Task: estimate the r2SCAN+rVV10 result for Cs2UO2Br4 (cesium uranyl bromide) [P2_1/c] (at 300 K).
Answer: four phonon percent of heat carrying phonons scattering 12 and tunnelling percent of conductivity 31

Q: What does r²SCAN give for Mg3P2 [Ia-3] (at 300 K)?
A: The four phonon percent of heat carrying phonons scattering is 3 and the tunnelling percent of conductivity is 8.

Task: estimate the r²SCAN result for BaZn2(PO4)2 [P2_1/c] (at 300 K).
Answer: four phonon percent of heat carrying phonons scattering 7 and tunnelling percent of conductivity 21

Task: estimate the r2SCAN+rVV10 result for Cu3Mg(OH)6Cl2 [P-3m1] (at 300 K).
Answer: four phonon percent of heat carrying phonons scattering 11 and tunnelling percent of conductivity 5

Q: What does r²SCAN give for SnV4O12 [C2] (at 300 K)?
A: The four phonon percent of heat carrying phonons scattering is 13 and the tunnelling percent of conductivity is 20.

Q: What does r²SCAN give for CaB5O7F3 [Cmc21] (at 300 K)?
A: The four phonon percent of heat carrying phonons scattering is 5 and the tunnelling percent of conductivity is 16.

Q: What does r2SCAN+U give for CrVMoO7 [P-1] (at 300 K)?
A: The four phonon percent of heat carrying phonons scattering is 11 and the tunnelling percent of conductivity is 12.

Task: estimate the r²SCAN result for SrCuSi4O10 (strontium copper tetrasilicate) [P4/ncc] (at 300 K).
Answer: four phonon percent of heat carrying phonons scattering 13 and tunnelling percent of conductivity 39

Task: estimate the r2SCAN+U result for rhombohedral ferric sulphate (at 300 K).
Answer: four phonon percent of heat carrying phonons scattering 15 and tunnelling percent of conductivity 30

Task: estimate the r2SCAN+rVV10 result for Er(OH)2Cl [P2_1/m] (at 300 K).
Answer: four phonon percent of heat carrying phonons scattering 8 and tunnelling percent of conductivity 4

Q: What does r²SCAN give for LiBaPO4 (lithium barium phosphate) [P31c] (at 300 K)?
A: The four phonon percent of heat carrying phonons scattering is 17 and the tunnelling percent of conductivity is 38.

Q: What does r²SCAN give for CsErP2O7 [P2_1/c] (at 300 K)?
A: The four phonon percent of heat carrying phonons scattering is 13 and the tunnelling percent of conductivity is 27.

Task: estimate the r²SCAN result for Tl3PO4 (thallium(I) orthophosphate) [P6_3] (at 300 K).
Answer: four phonon percent of heat carrying phonons scattering 16 and tunnelling percent of conductivity 22

Q: What does r²SCAN give for BaP2O6 [P21/c] (at 600 K)?
A: The four phonon percent of heat carrying phonons scattering is 17 and the tunnelling percent of conductivity is 41.

Task: estimate the r²SCAN result for K2Mg(CO3)2 (potassium magnesium carbonate) [R-3m] (at 300 K).
Answer: four phonon percent of heat carrying phonons scattering 13 and tunnelling percent of conductivity 10

Task: estimate the r2SCAN+rVV10 result for Mn3PtS8 [R-3m] (at 600 K).
Answer: four phonon percent of heat carrying phonons scattering 12

Task: estimate the r2SCAN+U result for RbCr3O8 [C2/m] (at 300 K).
Answer: four phonon percent of heat carrying phonons scattering 11 and tunnelling percent of conductivity 13

Q: What does r²SCAN give for Gd3Sc5O12 [Ia-3d] (at 300 K)?
A: The four phonon percent of heat carrying phonons scattering is 7 and the tunnelling percent of conductivity is 36.

Task: estimate the r²SCAN result for CaCuP4O12 [C2/c] (at 300 K).
Answer: four phonon percent of heat carrying phonons scattering 8 and tunnelling percent of conductivity 24

Task: estimate the r²SCAN result for Li2C2 (lithium carbide) [Immm] (at 300 K).
Answer: four phonon percent of heat carrying phonons scattering 19 and tunnelling percent of conductivity 3

Task: estimate the r²SCAN result for SrCa(CO3)2 [Pmc2_1] (at 300 K).
Answer: four phonon percent of heat carrying phonons scattering 10 and tunnelling percent of conductivity 21

Task: estimate the r²SCAN result for SrAlGeH [P3m1] (at 600 K).
Answer: four phonon percent of heat carrying phonons scattering 25

Q: What does r²SCAN give for Cr2(CN2)3 [R-3c] (at 600 K)?
A: The four phonon percent of heat carrying phonons scattering is 11 and the tunnelling percent of conductivity is 5.

Task: estimate the r²SCAN result for Ba3Ir(CN)3 [P6_3/m] (at 300 K).
Answer: four phonon percent of heat carrying phonons scattering 19 and tunnelling percent of conductivity 6